{"compound": "uncovered (0001) face of ruthenium", "system": "surface Ru atom (bonded to 9 Ru, and to C of the adsorbate; level with the adsorbate-free surface's top heavy atom; one of 3 alike) beside the adsorbed product of the step Pt(MeCp)Me3 → C9H15Pt* + H* (Pt(MeCp)Me3 dissociates at a C-H bond of the ring's methyl), coverage 0.99 per nm²", "method": "r²SCAN ΔSCF on r²SCAN+rVV10 geometries", "remark": "its lab check passed, but had no case like this; the product may have lower forms", "Ru 3d5/2 binding energy (referenced to the Fermi level, calibrated to one measured line) [eV]": 279.70, "ruthenium 3d5/2 core-electron binding energy shift (ΔCEBE) from the same level in the substrate [eV]": -0.29, "initial-state term of ΔEB(Ru 3d5/2) relative to the substrate line [eV]": -0.27, "core-hole screening contribution to the Ru 3d5/2 BE shift relative to the substrate signal [eV]": -0.02}